First-principles data

According to r2SCAN, Ca4AsBiO in I4mm has an orientationally averaged effective hole mass (harmonic average) of 0.305 m₀, a G_VRH of 37.49 GPa, an isotropic Young's modulus in the Voigt–Reuss–Hill (VRH) scheme of 90.41 GPa, an elastic stiffness c11 of 110.8 GPa and an elastic stiffness c12 of 28.21 GPa.

At the PBEsol level, MgZn4S4Se in R3m shows an orientationally averaged effective hole mass (harmonic average) of 0.399 m₀.

According to revPBE, Sr2HfTiO6 in Pmm2 (remark: doubtful) has an orientationally averaged effective hole mass (harmonic average) of 1.348 m₀.

At the LDA level, ZrTi2O6 in C2 (under biaxial strain of +0.75% in the (100) plane) (remark: doubtful) shows an orientationally averaged effective hole mass (harmonic average) of 1.712 m₀.

According to PBE, CdZn5S3Se3 in Cm (-0.5% biaxial strain in the (001) plane) has an orientationally averaged effective hole mass (harmonic average) of 0.338 m₀.

According to PBEsol, BaO6BrCl in Cc (under biaxial strain of +2.4% in the (010) plane) (remark: doubtful) has an orientationally averaged effective hole mass (harmonic average) of 6.830 m₀.

According to AM05, TlCaLaMoO6 in F-43m has an orientationally averaged effective hole mass (harmonic average) of 1.073 m₀.

According to r2SCAN, Al3PAsSb in Imm2 has an orientationally averaged effective hole mass (harmonic average) of 0.271 m₀.

At the PBE level, an isolated sheet of BiSbTe3 (remark: doubtful) shows an orientationally averaged effective hole mass (harmonic average) of 0.498 m₀.

At the LDA+U level, TiSiO4 in P6_3mc (remark: doubtful) shows an orientationally averaged effective hole mass (harmonic average) of 1.832 m₀.

At the PBEsol level, Ga3LuO6 in R3 shows an orientationally averaged effective hole mass (harmonic average) of 2.447 m₀.

According to PBE, ZnGaS2Cl in P2/m has an orientationally averaged effective hole mass (harmonic average) of 0.851 m₀.

According to PBEsol, PbBi2TiO6 in R3 (+2% biaxial strain in the (0001) plane) (remark: doubtful) has an orientationally averaged effective hole mass (harmonic average) of 0.886 m₀.

According to GLLB-SC, SnSi4Ge5 in I-4 (+1% uniaxial strain along [100]) has an orientationally averaged effective hole mass (harmonic average) of 0.151 m₀.

At the PBE+D3(BJ) level, Ga4Se3S in P-6m2 shows an orientationally averaged effective hole mass (harmonic average) of 0.253 m₀ and an energy per atom referenced to the P3m1-ordered phase with 17% unlike pairs of 0.008 meV/atom.

At the LDA level, Na3AsS3 in R3c shows an orientationally averaged effective hole mass (harmonic average) of 1.316 m₀.

According to optB88-vdW, WMoS4 in P-6m2 has an orientationally averaged effective hole mass (harmonic average) of 0.671 m₀.

According to PBEsol, SnSi5C6 in C2 (+2.4% biaxial strain in the (100) plane, other dimensions held) has an orientationally averaged effective hole mass (harmonic average) of 0.480 m₀, an E_strained − E_unstrained of 20.11 meV/atom and an average of the two in-plane principal stresses (tension taken as positive) of 11.55 GPa.

At the r2SCAN level, GaAlBN3 in P3m1 shows an orientationally averaged effective hole mass (harmonic average) of 0.668 m₀.

At the PBEsol level, Sn3GeSi2N8 in Pm (ε_biax = +3% in the (001) plane, all other strains zero) (remark: doubtful) shows an orientationally averaged effective hole mass (harmonic average) of 1.821 m₀.

According to revPBE, PbSrTi2O6 in Fm-3m (remark: doubtful) has an orientationally averaged effective hole mass (harmonic average) of 1.405 m₀.

According to LDA, Sn2ZrTiO6 in Pmm2 (+3% uniaxial strain along [001], other dimensions held) (remark: doubtful) has an orientationally averaged effective hole mass (harmonic average) of 0.572 m₀.

According to r²SCAN+D3(BJ), InGa2Al2As5 in Cm (under biaxial strain of +1% in the (001) plane) has an orientationally averaged effective hole mass (harmonic average) of 0.174 m₀.

At the PBEsol level, Ga3B3N5As in Cm (+2.4% uniaxial strain along [100]) (remark: doubtful) shows an orientationally averaged effective hole mass (harmonic average) of 0.391 m₀.

According to SCAN, InAlCdO4 in R3m has an orientationally averaged effective hole mass (harmonic average) of 2.664 m₀.

At the PBEsol level, BeZn3S4 in P3m1 (ε_biax = +2% in the (11-20) plane, all other strains zero) shows an orientationally averaged effective hole mass (harmonic average) of 0.497 m₀, an E_strained − E_unstrained of 7.781 meV/atom and an average of the two in-plane principal stresses (tension taken as positive) of 3.596 GPa.

According to PBE, Be3HgO4 in I-42m (remark: doubtful) has an orientationally averaged effective hole mass (harmonic average) of 2.034 m₀.

According to LDA, ordered Ga0.125Al0.875N in P3m1 has an orientationally averaged effective hole mass (harmonic average) of 0.779 m₀.

At the GFN1-xTB (tight binding) level, beta-Si3N4 (-1.5% [0001] uniaxial strain) shows an orientationally averaged effective hole mass (harmonic average) of 1.740 m₀, an E_strained − E_unstrained of 2.642 meV/atom and a uniaxial stress σ (positive in tension) of -5.006 GPa.

At the MS2 level, ScPb2NbO6 in Amm2 (-1.5% biaxial strain in the (001) plane, other dimensions held) shows an orientationally averaged effective hole mass (harmonic average) of 0.537 m₀, an E_strained − E_unstrained of 6.712 meV/atom and an average of the two in-plane principal stresses (tension taken as positive) of -4.908 GPa.

At the PBEsol level, InSc2Al3N6 in Amm2 shows an orientationally averaged effective hole mass (harmonic average) of 0.664 m₀.

At the r2SCAN level, 2H-SiC in P63mc (-1.5% uniaxial strain along [0001], other dimensions held) shows an orientationally averaged effective hole mass (harmonic average) of 0.601 m₀, an E_strained − E_unstrained of 4.329 meV/atom and a uniaxial stress σ (positive in tension) of -8.926 GPa. Experiment gives unstrained SiC (phase not stated) a hole mass of 1 m_e.